r²SCAN+rVV10 predicts that a SnF<sub>4</sub>(001) [I4/mmm]/PrScO<sub>3</sub>(101) [Pnma] junction has a work of interfacial separation of 1.51 J m-2, a minimum distance across the interface d<sub>min</sub> of 1.97 Å and a potential step due to the interface dipole of 2.76 eV.
r²SCAN+rVV10 predicts that Ag(111) on top of Ti<sub>2</sub>N(111) (anti-rutile type) has a work of separation (WoS) of 2.09 J m-2, a metal–substrate work of adhesion W<sub>a</sub> (not exceeding 2σ_metal) of 2.09 J m-2, a Young's contact angle of 46 degrees and an interfacial distance of 2.40 Å.
r²SCAN+rVV10 predicts that an InGaN<sub>2</sub>(010) [Pmc2<sub>1</sub>] [wurtzite (10-10)]/AlInN<sub>2</sub>(010) [Pmc2<sub>1</sub>] [wurtzite (10-10)] junction has a work of interfacial separation of 3.81 J m-2, a minimum distance across the interface d<sub>min</sub> of 2.15 Å and a potential step due to the interface dipole of 0.11 eV.
DFT (r2SCAN) gives 6H-SiC(000-1) with a NbSi<sub>2</sub> overlayer an interface energy of 2.57 J m-2.
r²SCAN+rVV10 gives a Sn(101) [I4<sub>1</sub>/amd]/HoMg(110) [Pm-3m] junction a work of interfacial separation of 2.11 J m-2, a minimum distance across the interface d<sub>min</sub> of 2.89 Å and a ΔΦ (Sn relative to HoMg) of 0.33 eV.
r²SCAN+rVV10 with HSE06 band edges gives Mo(110) [Im-3m] on top of ZrO<sub>2</sub>(111) [Fm-3m] (remark: this method failed a lab check: a barrier's change between two metals on one substrate) an E<sub>c</sub> − E<sub>F</sub> at the interface of 1.24 eV and an E<sub>F</sub> − E<sub>v</sub> at the interface of 3.75 eV.
r²SCAN+rVV10 with HSE06 band edges gives V<sub>3</sub>S(101) [I-42m] on top of TiO<sub>2</sub>(101) [P4<sub>2</sub>/mnm] (remark: this method failed a lab check: a barrier's change between two metals on one substrate) an E<sub>c</sub> − E<sub>F</sub> at the interface of 0.48 eV and an E<sub>F</sub> − E<sub>v</sub> at the interface of 2.89 eV.
r²SCAN+rVV10 predicts that Pm-3m NiAl(110) on I-42d CuBSe2(110) has a minimum distance across the interface d<sub>min</sub> of 1.95 Å and a potential step due to the interface dipole of 0.46 eV.
r²SCAN with HSE06 band edges gives Ge(110) with a Ti<sub>2</sub>Pd overlayer (remark: this method failed its lab check) an E<sub>c</sub> − E<sub>F</sub> at the interface of 0.50 eV and an E<sub>F</sub> − E<sub>v</sub> at the interface of 0.15 eV.
DFT (r2SCAN) gives a Ta<sub>3</sub>Ru/a-HfO<sub>2</sub> stack (remark: a learned potential made the glass) a separated-electrode WF of 4.107 eV and a rigid work of separation of 3.149 J m-2.
r²SCAN with HSE06 band edges predicts that Ge(111) with an IrO<sub>2</sub> overlayer (remark: this method failed its lab check) has an E<sub>c</sub> − E<sub>F</sub> at the interface of 0.44 eV and an E<sub>F</sub> − E<sub>v</sub> at the interface of 0.22 eV.
r²SCAN with HSE06 band edges gives Ge(111) with a Rh overlayer an E<sub>c</sub> − E<sub>F</sub> at the interface of 0.66 eV and an E<sub>F</sub> − E<sub>v</sub> at the interface of -0.01 eV. In experiments on Rh on Ge, the Schottky barrier for electrons is 0.4 eV (300 K, n-type, highest reported value).
r²SCAN+rVV10 with HSE06 band edges gives Ta(110) on top of SrF<sub>2</sub>(111) (fluorite type) an E<sub>c</sub> − E<sub>F</sub> at the interface of 2.36 eV.
a dielectric-dependent hybrid with spin–orbit coupling gives a KNbO<sub>3</sub>/Sr<sub>x</sub>Pb<sub>1−x</sub>TiO<sub>3</sub> (x = 0.5) heterostructure grown on PrScO<sub>3</sub>(001) (remark: this method failed a lab check: barrier for electrons) a band offset CBM(Sr<sub>0.5</sub>Pb<sub>0.5</sub>TiO<sub>3</sub>) − CBM(KNbO<sub>3</sub>) of 0.550 eV.
r²SCAN with HSE06 band edges predicts that RuZn3 on α-Ga2O3(0001) (remark: this method failed its lab check) has an E<sub>c</sub> − E<sub>F</sub> at the interface of 1.04 eV and an E<sub>F</sub> − E<sub>v</sub> at the interface of 3.58 eV.
DFT (r2SCAN) predicts that Si(111) with an Ir overlayer has an interface energy of -2.45 J m-2.